Computed values

At the PBEsol level, a (110)-oriented PdNi3 surface [Pmmm] (4.1 Å film) shows a total magnetic moment per atom of 0.62 μB per atom.
At the PBE+D3(BJ) level, InGa3O6 [R3] shows a computed bandgap of 2.11 eV. Experiment gives (In0.25Ga0.75)2O3 (alloy) a band gap of 4.55 eV (PLD film).